When an N atom (in C9H24N3Zr; bonded to 2 C and Zr; one of 3 alike) of the adsorbed product of the step O-H* + Zr(NEtMe)4 → O-Zr(NEtMe)3* + HNEtMe on α-cristobalite SiO₂ (101) with silanol number αOH = 4.9 nm⁻² (single silanols) (coverage 0.61 per nm²) is calculated with PBEsol ΔSCF on r2SCAN+rVV10 geometries (remark: not checked against measurements; the product may have lower forms), the N 1s photoemission binding-energy shift ΔEb from the N site bonded to 2 C and Zr in an isolated TEMAZr molecule is 0.26 eV.
We ran HSE06 ΔSCF on r2SCAN+rVV10 geometries on an N atom (in C6H18HfN3O3; bonded to 2 C and Hf) of the adsorbed product of the step O-Hf(NMe2)3* + O3 → O-Hf(NMe2)2(NMeCH2-OOOH)* (earlier: Hf(NMe2)4 binds at O-H and loses NMe2 as HNMe2) on monoclinic HfO₂(1̄11) hydroxylated to 2.3 bridged and 2.3 terminal OH groups/nm² (coverage 0.76 per nm²) (remark: not checked against measurements; the product may have lower forms) and found that its N 1s binding energy minus that of N bonded to 2 C and one Hf in Hf(NMe2)4 gas is -0.58 eV.
When v_{N}-Si_{Al} in wurtzite AlN (P6₃mc) (charge 0, atom: N with 1 Si at 1.85 Å and 3 Al at 1.91 to 1.93 Å, 1.8 Å from the defect) is calculated with r2SCAN ΔSCF (remark: such values missed their lab check), the ΔBE(N 1s) vs. defect-free bulk is 0.28 eV, the N 1s BE shift due to initial-state effects, relative to the perfect lattice is 0.53 eV and the screening contribution to the N 1s binding-energy shift with respect to the pristine crystal is -0.25 eV.
We ran r2SCAN ΔSCF on r2SCAN+rVV10 geometries on an N atom (in C4H12N2Sn; bonded to 2 C and Sn; N-C 1.44 to 1.45 Å, N-Sn 2.02 Å) of reacted Sn(NMe2)4 (split into C4H12Cl2N2Sn (with Cl2 from the slab, with no bond to the surface) and 2 × C2H6N (on Si)) on Si(100)-(2×1), with one Cl on each dimer atom (coverage 0.85 per nm²) (remark: not checked against measurements; other products may be lower) and found that its N 1s core-level shift (CLS) referenced to N with 2 C and one Sn as bonded neighbors in the isolated Sn(NMe2)4 molecule is 0.13 eV, its N 1s XPS binding energy shift due to initial-state effects, relative to N attached to 2 C and Sn in tetrakis(dimethylamino)tin (TDMASn) vapor is 1.48 eV and its final-state (screening) part of the N 1s shift (relative to N bonded to 2 C and Sn in gaseous Sn(NMe2)4) is -1.35 eV.
We ran HSE06 ΔSCF on an N atom (bonded to 1 Si at 1.84 Å, 1 Al at 1.91 Å and 2 Ga at 1.98 to 2.06 Å; 5.1 Å from the defect's centre; 0.7 Å into the Al0.25Ga0.75N from the interface at the N face (000-1) of Al0.25Ga0.75N) at an N vacancy (charge +2; spin moment 1 μB; 1.8 Å into the amorphous Si3N4 from the interface at the N face (000-1) of Al0.25Ga0.75N) in a stack of Si₃N₄ on the polar planes of Al₀.₂₅Ga₀.₇₅N (remark: atoms' shifts narrowly missed their lab check; one small model of the interface; the mean of any spin-split line; not converged with the cell's size) and found that its N 1s core-level shift relative to the same atom in the defect-free structure is 2.45 eV.
We ran r2SCAN ΔSCF on r2SCAN+rVV10 geometries on an N atom (in C4H12NSi; bonded to 2 C and Si, and to Mo of the surface) of reacted SiMe3(NMe2) (split into C4H12NSi (on Mo) and CH3 (on Mo)) on pristine Mo(110) (coverage 0.89 per nm²) (remark: not checked against measurements; other products may be lower) and found that its shift in nitrogen 1s binding energy, after adding the work function of the surface without adsorbate, from that of N bonded to 2 C and one Si in N,N-dimethyltrimethylsilylamine vapour is 0.04 eV, its initial-state shift ΔE_init(N 1s) relative to N bonded to 2 C and Si in a free SiMe3(NMe2) molecule, corrected by adding the work function of the slab without adsorbate is 2.68 eV and its relaxation contribution to the N 1s XPS chemical shift (referenced to N with 2 C and one Si as bonded neighbors in TMSDMA vapor, work function of the surface before adsorption added) is -2.64 eV.
We ran PBEsol ΔSCF on r2SCAN+rVV10 geometries on an N atom (bonded to N) of intact adsorbed N2 on pristine Ru(0001) (coverage 0.99 per nm²) (remark: not checked against measurements) and found that its shift in the nitrogen 1s binding energy with respect to nitrogen bonded to nitrogen in gaseous N₂, once the adsorbate-free surface's work function is added is -6.06 eV.
We ran PBEsol ΔSCF on r2SCAN+rVV10 geometries on an N atom (in C6H18N3Ti; bonded to 2 C and Ti; one of 3 alike) of the adsorbed product of the step Ti(NMe2)4 → Ti(NMe2)3* + NMe2* on pristine Cu(111) (coverage 1.14 per nm²) (remark: not checked against measurements; the product may have lower forms) and found that its N 1s core-electron binding energy shift (ΔCEBE) referenced to N attached to 2 C and one Ti in gaseous Ti(N(CH3)2)4 after addition of the work function of the surface without adsorbates is 0.12 eV.
We ran PBEsol ΔSCF on r2SCAN+rVV10 geometries on an N atom (in C4H12NSi; bonded to 2 C and Si, and to Ga of the surface) of reacted SiMe3(NMe2) (split into C4H12NSi (on Ga and N) and CH3 (on Ga)) on clean GaN(101̄0) (coverage 1.01 per nm²) (remark: not checked against measurements; other products may be lower) and found that its ΔEB(N 1s) relative to N bound to one Si and 2 C in gaseous (CH3)3SiN(CH3)2 is 1.08 eV.
We ran HSE06 ΔSCF on r2SCAN+rVV10 geometries on an N atom (in C2H11AlHfN3; bonded to 2 H, Al and Hf) of the adsorbed product of the step Hf-N-H* + AlMe3 → Hf-N-AlMe2* + CH4 (earlier: HfCl4 binds at N-H and loses Cl as HCl, then NH3 replaces the grafted group's Cl with NH2, releasing HCl (three times)) on β-Si₃N₄(0001) slab terminated by 6.0 NH₂ and 6.0 NH per square nanometer of surface (coverage 0.67 per nm²) (remark: not checked against measurements; the product may have lower forms) and found that its N 1s CLS relative to N coordinated to 3 H in an isolated NH₃ molecule is -3.64 eV.
When v_{O}-N_{O} in InGaZnO₄ (P2/m) (Ga and Zn ordered in rows, charge +1, on the O site with 2 Ga at 1.88 to 2.15 Å and 2 Zn at 1.97 Å, atom: N with 2 Ga at 1.85 to 1.90 Å and 2 Zn at 2.00 to 2.01 Å, part of the defect) is calculated with HSE06 ΔSCF on r2SCAN geometries (remark: such values missed their lab check), the ΔEB(N 1s) relative to N_O (q = -1) is 1.40 eV.
We ran r2SCAN ΔSCF on F on O's site next to a vacancy of O in Si2N2O (Cmc21) (charge +1, atom: N with 3 Si at 1.68 to 1.75 Å, 2.7 Å from the defect) (remark: such values missed their lab check) and found that its ΔBE(N 1s) vs. defect-free bulk is 1.00 eV, its N 1s BE shift due to initial-state effects, relative to the perfect lattice is 1.02 eV and its screening contribution to the N 1s binding-energy shift with respect to the pristine crystal is -0.02 eV.
When an N atom (in C8H21N2Si; bonded to 2 C and Si, and to Si of the surface; one of 2 alike) of reacted SiH2(NEt2)2 (split into C8H21N2Si (on Co and Si) and H (on Co)) on bare CoSi₂(111) slab whose topmost trilayer is Si–Co–Si (coverage 0.91 per nm²) is calculated with r2SCAN ΔSCF on r2SCAN+rVV10 geometries (remark: not checked against measurements; other products may be lower), the core-level N 1s binding-energy shift (relative to N bonded to 2 C and Si in gaseous SiH2(NEt2)2, after adding the adsorbate-free surface's work function) is 1.09 eV, the initial-state part of the N 1s shift (relative to N bonded to 2 C and Si in gaseous SiH2(NEt2)2, after adding the adsorbate-free surface's work function) is 3.60 eV and the final-state (screening) part of the N 1s shift (relative to N bonded to 2 C and Si in gaseous SiH2(NEt2)2, after adding the adsorbate-free surface's work function) is -2.51 eV.
When an N atom (in C6H18HfN3; bonded to 2 C and Hf) of the adsorbed product of the step O-H* + Hf(NMe2)4 → O-Hf(NMe2)3* + HNMe2 on hydroxylated monoclinic ZrO2(-111), with 4.5 bridging OH per nm² (coverage 0.75 per nm²) is calculated with HSE06 ΔSCF on r2SCAN+rVV10 geometries (remark: not checked against measurements; the product may have lower forms), the N 1s binding energy minus that of N bonded to 2 C and one Hf in Hf(NMe2)4 gas is -0.74 eV.
We ran PBEsol ΔSCF on r2SCAN+rVV10 geometries on an N atom (in FN; bonded to F, and to Ir of the surface) of reacted NF3 (split into FN (on Ir) and 2 × F (on Ir)) on pristine Ir(111) (coverage 0.98 per nm²) (remark: not checked against measurements; other products may be lower) and found that its nitrogen 1s core-electron binding energy shift (ΔCEBE) from N bonded to 3 F in gaseous NF₃, after addition of the work function of the surface without adsorbate is -10.08 eV.
We ran PBEsol ΔSCF on r2SCAN geometries on Nᵢ in HfZrO₄ (Pc) (polar orthorhombic phase, Hf and Zr in alternate (001) planes, charge -1, on the O site with 2 Zr at 2.04 to 2.16 Å and 1 Hf at 2.13 Å, atom: N with 1 O at 1.48 Å, 2 Zr at 2.09 to 2.19 Å and 1 Hf at 2.15 Å, part of the defect) (remark: such values missed their lab check) and found that its ΔEB(N 1s) relative to N_O (q = -1) is 2.16 eV.